{"formula": "SnSiC₂", "sg": "Pmm2, #25", "xc": "DFT (PBEsol)", "DOS near EF (about ±0.2 eV) [states/eV per atom]": 0.342, "mean carrier speed at the Fermi energy [10⁵ m/s]": 6.869}
{"formula": "Hf₂Ti₃N₅", "sg": "Immm, #71", "case": "+1.5% biaxial strain parallel to (010)", "xc": "DFT (PBEsol)", "DOS near EF (about ±0.2 eV) [states/eV per atom]": 0.371, "energy difference ΔE with respect to the unstrained lattice [meV atom⁻¹]": 8.990, "avg. in-plane stress (+ = tension) [GPa]": 9.346}
{"formula": "Ga₅Te₃S₂", "sg": "I4/mmm, #139", "case": "under an applied pressure of 4 GPa", "xc": "PBE+D3(BJ)", "DOS near EF (about ±0.2 eV) [states/eV per atom]": 0.333}
{"formula": "CuGaO₂", "sg": "R3m, #160", "case": "+3% biaxial strain parallel to (0001)", "xc": "DFT (PBEsol)", "remark": "doubtful: the average over energy may be far from the value at the Fermi level itself, and can even change the other way", "DOS near EF (about ±0.2 eV) [states/eV per atom]": 0.360}